{"formula": "BaP3NO11", "sg": "No. 14", "xc": "r²SCAN", "distance between the nearest nitrogen and oxygen atoms [angstrom]": 1.16, "distance between the nearest phosphorus and oxygen atoms [angstrom]": 1.47, "distance between the nearest barium and oxygen atoms [angstrom]": 2.62}
{"formula": "Pd7Cu3", "sg": "C2/m", "xc": "r²SCAN", "distance between the nearest palladium and copper atoms [angstrom]": 2.66, "shortest Pd–Pd distance [angstrom]": 2.68}
{"formula": "Ba2GeSi2", "sg": "C2/m", "xc": "r²SCAN", "shortest Si–Si distance [angstrom]": 2.34, "distance between the nearest germanium and silicon atoms [angstrom]": 2.46, "distance between the nearest barium and silicon atoms [angstrom]": 3.24, "distance between the nearest barium and germanium atoms [angstrom]": 3.37}
{"formula": "Am2RaSi2S8", "sg": "No. 9", "xc": "r2SCAN+rVV10", "distance between the nearest silicon and sulfur atoms [angstrom]": 2.11, "distance between the nearest americium and sulfur atoms [angstrom]": 2.76, "distance between the nearest radium and sulfur atoms [angstrom]": 3.12}
{"formula": "PuCu2K3Cl9", "sg": "No. 12", "xc": "r2SCAN+rVV10", "distance between the nearest copper and chlorine atoms [angstrom]": 2.36, "distance between the nearest plutonium and chlorine atoms [angstrom]": 2.64, "distance between the nearest potassium and chlorine atoms [angstrom]": 3.16}
{"formula": "Zn3WHf4", "sg": "No. 123", "xc": "r²SCAN", "distance between the nearest hafnium and tungsten atoms [angstrom]": 2.84, "distance between the nearest hafnium and zinc atoms [angstrom]": 2.85}
{"formula": "Ba3Si2N2", "sg": "P21/m", "xc": "r2SCAN+rVV10", "distance between the nearest silicon and nitrogen atoms [angstrom]": 1.73, "shortest Si–Si distance [angstrom]": 2.40, "distance between the nearest barium and nitrogen atoms [angstrom]": 2.70}
{"formula": "C30H22Co2N4O10", "sg": "No. 2", "xc": "r2SCAN+rVV10", "distance between the nearest hydrogen and oxygen atoms [angstrom]": 0.97, "distance between the nearest hydrogen and carbon atoms [angstrom]": 1.08, "distance between the nearest carbon and oxygen atoms [angstrom]": 1.24, "distance between the nearest nitrogen and carbon atoms [angstrom]": 1.33, "shortest C–C distance [angstrom]": 1.38, "distance between the nearest nitrogen and cobalt atoms [angstrom]": 2.03}
{"formula": "K2WBr2Cl4", "sg": "I4/m", "xc": "r2SCAN+U+rVV10", "distance between the nearest tungsten and chlorine atoms [angstrom]": 2.38, "distance between the nearest tungsten and bromine atoms [angstrom]": 2.60, "distance between the nearest potassium and chlorine atoms [angstrom]": 3.27}
{"formula": "RuMg2Sc2", "sg": "No. 139", "xc": "r²SCAN", "distance between the nearest scandium and ruthenium atoms [angstrom]": 2.75, "shortest Mg–Mg distance [angstrom]": 3.09}
{"formula": "cobaltous sulfate", "sg": "No. 152", "xc": "r2SCAN+U", "distance between the nearest sulfur and oxygen atoms [angstrom]": 1.48, "distance between the nearest cobalt and oxygen atoms [angstrom]": 1.96}
{"formula": "Sm2DyErN4", "sg": "P2/m", "xc": "r²SCAN", "distance between the nearest erbium and nitrogen atoms [angstrom]": 2.44, "distance between the nearest dysprosium and nitrogen atoms [angstrom]": 2.45, "distance between the nearest samarium and nitrogen atoms [angstrom]": 2.50}